{"formula": "layered hexagonal MgMoN2(10-14)", "xc": "r2SCAN", "surface energy [J/m2]": 2.9}
{"formula": "Ti2RuIr2GeSi", "sg": "I212121", "case": "(110) surface", "xc": "r2SCAN", "remark": "may be polar", "surface energy [J/m2]": 2.1}
{"formula": "W2OsN", "sg": "P-6m2", "case": "(20-21) surface", "xc": "r2SCAN", "surface energy [J/m2]": 3.5}
{"formula": "CsAcO2", "sg": "P4/nmm", "case": "(101) surface", "xc": "r2SCAN+rVV10", "surface energy [J/m2]": 0.5}
{"formula": "Sr2FeMoO6", "sg": "Fm-3m", "case": "(111) surface", "xc": "r2SCAN", "surface energy [J/m2]": 1.2}
{"formula": "Au2CuZr6(010)", "sg": "No. 69", "xc": "PBEsol", "surface energy [J/m2]": 1.8}
{"formula": "AuInPd2(100)", "sg": "No. 139", "xc": "r2SCAN", "surface energy [J/m2]": 1.3}
{"formula": "Ag2Br2CuSe(011)", "sg": "No. 44", "xc": "r2SCAN", "surface energy [J/m2]": 0.2}
{"formula": "MgZrRh2", "sg": "P63/mmc", "case": "(10-11) surface", "xc": "r2SCAN", "surface energy [J/m2]": 1.6}
{"formula": "AuBa3O4(112)", "sg": "No. 139", "xc": "r2SCAN+rVV10", "surface energy [J/m2]": 0.8}
{"formula": "AlLiSe2SiTe2(100)", "sg": "No. 5", "xc": "r2SCAN+rVV10", "surface energy [J/m2]": 0.5}
{"formula": "Sc5Hf2Ta3Os10", "sg": "I4/mmm", "case": "(102) surface", "xc": "r2SCAN", "surface energy [J/m2]": 3.1}
{"formula": "FePt2Zn", "sg": "I4/mmm", "case": "(213) surface", "xc": "r2SCAN", "surface energy [J/m2]": 1.9}
{"formula": "N10Si2Ta2Ti5(0001)", "sg": "No. 166", "xc": "r2SCAN", "surface energy [J/m2]": 0.1}
{"formula": "As2Cu3La(01-11)", "sg": "No. 164", "xc": "r2SCAN", "surface energy [J/m2]": 0.7}
{"formula": "Ga2Ge2N2NaTh2(0001)", "sg": "No. 166", "xc": "r2SCAN+rVV10", "surface energy [J/m2]": 0.5}